Calculated properties

Ca4Sc7HfZr4AsS23 (space group No. 1) | r²SCAN+rVV10 | ΔE vs. competing phases: 19 meV atom⁻¹ | E_coh: 5.66 eV atom⁻¹
Be2GaAlSbAsTe2 (space group No. 160) | r²SCAN+rVV10 | ΔE vs. competing phases: 53 meV atom⁻¹
ZnI2 (space group No. 1) | r²SCAN+rVV10 | ΔE vs. competing phases: 31 meV atom⁻¹
Ru2ZrAl (space group P4/mmm) | DFT (r2SCAN) | ΔE vs. competing phases: 2 meV atom⁻¹ | electronic DOS g(E_F): 0.51 per eV per atom
Bi5GaGeSi5O21 (space group No. 1) | B3LYP (remark: with spin-orbit coupling) | ΔE vs. competing phases: 81 meV atom⁻¹
Sc7Hf12TiMo4N24 (space group No. 5) | DFT (r2SCAN) | ΔE vs. competing phases: 20 meV atom⁻¹ | electronic DOS g(E_F): 0.09 per eV per atom
Ti4AlSnB3N (space group No. 187) | DFT (r2SCAN) | ΔE vs. competing phases: 54 meV atom⁻¹ | electronic DOS g(E_F): 0.33 per eV per atom
PbMg2O4 (space group No. 91) | DFT (r2SCAN) (remark: with spin-orbit coupling) | ΔE vs. competing phases: 31 meV atom⁻¹
Be4BPS4 (space group No. 160) | DFT (r2SCAN) | ΔE vs. competing phases: 85 meV atom⁻¹ | E_coh: 4.65 eV atom⁻¹
Cs2NiPt3Ge4 (space group No. 21) | DFT (r2SCAN) | ΔE vs. competing phases: 34 meV atom⁻¹ | electronic DOS g(E_F): 0.38 per eV per atom
SiTe2 (space group No. 186) | r²SCAN+rVV10 | ΔE vs. competing phases: 121 meV atom⁻¹ | electronic DOS g(E_F): 0.53 per eV per atom
Tb4Ga13 (space group No. 10) | DFT (r2SCAN) | ΔE vs. competing phases: 36 meV atom⁻¹ | electronic DOS g(E_F): 0.34 per eV per atom
CaPbMg14Te16 (space group No. 115) | DFT (r2SCAN) | ΔE vs. competing phases: 48 meV atom⁻¹
Co2Ni5Ga4Sb4 (space group No. 166) | r²SCAN+rVV10 | ΔE vs. competing phases: 42 meV atom⁻¹ | electronic DOS g(E_F): 0.40 per eV per atom
Rb2HgSe (space group No. 225) | r²SCAN+rVV10 (remark: with spin-orbit coupling) | ΔE vs. competing phases: 52 meV atom⁻¹
Tl6Cd2Br3Cl7 (space group No. 8) | r²SCAN+rVV10 | ΔE vs. competing phases: 46 meV atom⁻¹